First-principles data

## SrSnC [P4/nmm]
HSE06 results
B_0: 47 GPa

## tetragonal Sn4CdTe5 [I4/m]
r2SCAN results
B_0: 45 GPa

## rhombohedral AgCuAl2 [R3m]
PET-OMat-S (machine-learned potential) results
B_0: 99 GPa

## PbGe3Si2N8 [R-3m]
PBEsol results
B_0: 228 GPa

## triclinic MgBeSn2P2As2 [P1]
PBEsol results
B_0: 63 GPa

## orthorhombic Pt2IrAg [Pmmm]
PBEsol results
B_0: 251 GPa

## trigonal Hf3C2N [P-3m1]
PBEsol results
remark: doubtful: two programs disagree under PBEsol
B_0: 258 GPa

## orthorhombic BeZn3SeTe2S [Pmm2]
PBEsol results
B_0: 62 GPa

## K5InO4 [P2/m]
PBEsol results
B_0: 7 GPa

## orthorhombic CaLaCu [Cmcm]
SevenNet-l3i5 (machine-learned potential) results
B_0: 32 GPa

## monoclinic In4GeO8 [C2/m]
MACE-MPA-0 (machine-learned potential) results
B_0: 77 GPa

## orthorhombic CoFeB2 [Amm2]
PBEsol results
B_0: 314 GPa

## cubic KLiTa2O6 [Fm-3m]
BLYP results
B_0: 182 GPa

## tetragonal Al2TeSe4 [I4/m]
LDA results
B_0: 27 GPa

## orthorhombic CrNbC2 [Pmm2]
MACE-MPA-0 (machine-learned potential) results
B_0: 326 GPa

## CaGa2O4 [P21/m]
PBEsol results
B_0: 143 GPa